Simulation summary

Q: What does r2SCAN+D3(BJ)-ATM give for Li3AcAsP [C2/m]?
A: The hole conductivity effective mass (directional harmonic mean) is 0.394 m_0 and the enthalpy of mixing ΔH<sub>mix</sub> from the P-3m1 end members Li<sub>3</sub>AcP<sub>2</sub> and Li<sub>3</sub>AcAs<sub>2</sub> is 2.148 meV per atom.

Q: What does r²SCAN give for the (11-20) surface of Co<sub>3</sub>PtPd [R3m, No. 160] (slab thickness = 7.9 Å)?
A: The average DOS within approximately ±0.2 eV of the Fermi level is 0.792 states/eV per atom, the degree of spin polarisation around E<sub>F</sub> is -64.81 % and the largest on-site spin moment is 2.198 Bohr magnetons.

Task: estimate the LDA result for the (11-20) surface of MgPb<sub>2</sub>Sn<sub>2</sub>S<sub>5</sub> [R3m, No. 160] (slab thickness = 4.0 Å).
Answer: conduction band minimum below the vacuum level 3.27 eV

Task: estimate the GGA-PBEsol result for a P dopant on a Se site (PSe) in Y<sub>2</sub>TeSe [R3m, No. 160] (sublattice concentration 1/7).
Answer: energy of substitution -0.05 eV

Task: estimate the GGA-PBEsol result for the (110) surface of NbRuNiAl [F-43m, No. 216] (slab thickness = 8.6 Å).
Answer: average DOS within approximately ±0.2 eV of the Fermi level 0.764 states/eV per atom

Q: What does HSE03 give for a neutral vacancy on the Ag sublattice (VAg) (next to 2 Ag, 3 Al and 7 Zn) in Ag<sub>3</sub>Zn<sub>4</sub>Al<sub>2</sub> [C2/m, No. 12] (supercell size: 36 atoms)?
A: The average DOS within approximately ±0.4 eV of the Fermi level is 0.279 states/eV per atom.

Task: estimate the r2SCAN+SOC result for W2NbTiN4 [Amm2].
Answer: average DOS within approximately ±0.4 eV of the Fermi level 0.262 states/eV per atom

Task: estimate the HSE12s result for the (0001) surface of trigonal Na<sub>3</sub>InCl<sub>6</sub> (slab thickness = 12.4 Å).
Answer: IP 9.46 eV

Task: estimate the BEEF-vdW result for a Ti dopant on a W site (TiW) in WAl<sub>12</sub> [Im-3, No. 204] (sublattice concentration 1/4) (remark: doubtful: it includes the strain energy of another functional's geometry).
Answer: energy of substitution 0.26 eV

Task: estimate the r²SCAN result for the (10-10) surface of TiAl2 [P63/mmc] (4.4 Å film).
Answer: mean nearest-neighbour (NN) spacing 2.587 Å, slab thickness d between the centres of the outermost atoms 3.298 Å and shortest interatomic distance 2.455 Å

Q: What does r²SCAN give for a Mn dopant on a Ti site (MnTi) in L12 TiIr<sub>3</sub> [Pm-3m, No. 221] (sublattice concentration 1/8)?
A: The average DOS within approximately ±0.4 eV of the Fermi level is 0.750 states/eV per atom, the degree of spin polarisation around E<sub>F</sub> is 9.68 %, the net spin magnetisation per cell is 2.13 Bohr magnetons and the largest on-site spin moment is 3.492 Bohr magnetons.

Task: estimate the HSE12s result for an O dopant on a N site (ON) (site 4 of 4) in TaNb<sub>2</sub>N<sub>3</sub> [Imm2, No. 44] (sublattice concentration 1/12).
Answer: average DOS within approximately ±0.4 eV of the Fermi level 0.104 states/eV per atom

Q: What does MACE-MPA-0 (machine-learned potential) give for an In dopant on an Al site (InAl) in SrAl<sub>2</sub>Se<sub>4</sub> [Cccm, No. 66] (sublattice concentration 1/16)?
A: The energy of substitution is 1.07 eV.

Q: What does GGA-PBEsol give for a (101) film of TaRu<sub>5</sub>Si<sub>4</sub> (~9 Å thick, indexed on the ordered crystal's axes)?
A: The calculated band-gap energy is 0.00 eV.

Q: What does r²SCAN give for Mg<sub>3</sub>Y<sub>3</sub>PtCuZn [P3, No. 143]?
A: The unit cell dimension a is 7.563 Å and the lattice constant c is 3.955 Å.

Task: estimate the r2SCAN+rVV10 result for the neutral point defect V_{O} in BaPdSbO6 [P312, trigonal] (27-atom supercell, referenced to the pure elements).
Answer: ΔE<sub>f</sub> 0.66 eV

Q: What does PET-OMAD-S (machine-learned potential) give for Hf substituting for Sc in Sc4Zr [C2/m] (1 in 24)?
A: The energy of substitution is 0.05 eV.

Q: What does r²SCAN give for a vanadium dopant on a Ta site in TaW<sub>2</sub>Mo<sub>3</sub> [P4/mmm, No. 123] (sublattice concentration 1/4)?
A: The average DOS within approximately ±0.4 eV of the Fermi level is 0.469 states/eV per atom.

Q: What does GGA-PBEsol give for a Cl dopant on an O site (ClO) in Ba<sub>2</sub>ScBiO<sub>6</sub> [R-3, No. 148] (sublattice concentration 1/18)?
A: The net spin magnetisation per cell is 0.939 Bohr magnetons and the largest on-site spin moment is 0.144 Bohr magnetons.

Q: What does r²SCAN give for the (100) surface of Tl4InBr5 [I4/m] (15.5 Å film)?
A: The conduction band minimum below the vacuum level is 3.04 eV.

Task: estimate the GGA-PBEsol result for Mg substituting for Au in CaYAuSeTe2 [Cmcm] (1 in 6).
Answer: energy of substitution -0.75 eV

Q: What does GGA-PBEsol give for Al substituting for Li in LiEuH3 [Pm-3m] (1 in 7)?
A: The average DOS within approximately ±0.4 eV of the Fermi level is 0.225 states/eV per atom, the degree of spin polarisation around E<sub>F</sub> is 80.06 %, the net spin magnetisation per cell is 50.66 Bohr magnetons and the largest on-site spin moment is 6.817 Bohr magnetons.

Task: estimate the r²SCAN result for WNbSi<sub>2</sub>P<sub>2</sub> [P4mm, No. 99].
Answer: volume per atom 14.7 Å³/atom

Task: estimate the r²SCAN result for the (010) surface of HfFeB<sub>4</sub> [Cmmm, No. 65] (slab thickness = 9.0 Å).
Answer: surface energy 2.97 J m-2

Experiment gives bulk GaP0.5As0.5 (alloy, F-43m) a band gap of 2.05 eV.
Q: What does HSE12 give for the (010) surface of Ga<sub>2</sub>PAs [P2<sub>1</sub>/m, No. 11] (slab thickness = 5.9 Å)?
A: The calculated band-gap energy is 0.80 eV.

Task: estimate the HSE06 result for the (010) surface plane of Ga2SSeTe [Cm, monoclinic] (9.7 Å thick film).
Answer: mean nearest-neighbour (NN) spacing 2.345 Å, slab thickness d between the centres of the outermost atoms 9.439 Å and shortest interatomic distance 2.177 Å

Task: estimate the GGA-PBEsol result for the (100) surface of SrAuAs [I41md] (8.8 Å film).
Answer: average DOS within approximately ±0.2 eV of the Fermi level 0.338 states/eV per atom

Q: What does r²SCAN give for MnPtNi<sub>2</sub> [P4/mmm, No. 123]?
A: The unit cell dimension a is 3.698 Å and the lattice constant c is 3.681 Å.

Q: What does r2SCAN+rVV10 give for La<sub>2</sub>AuCu [Pmn2<sub>1</sub>, No. 31]?
A: The volume per atom is 25.9 Å³/atom.

Task: estimate the r2SCAN+rVV10 result for a Ba dopant on a La site (BaLa) in LaPd<sub>4</sub>Se<sub>2</sub> [P4<sub>2</sub>/mnm, No. 136] (sublattice concentration 1/4).
Answer: energy of substitution 0.78 eV

Task: estimate the MACE-MPA-0 (machine-learned potential) result for KScO<sub>2</sub> [P6<sub>3</sub>/mmc, No. 194].
Answer: formation enthalpy -2.89 eV atom⁻¹

Q: What does GGA-PBEsol give for the (110) surface of Mo<sub>3</sub>Cr<sub>4</sub> [I4/mmm, No. 139] (slab thickness = 8.4 Å)?
A: The work function is 4.74 eV.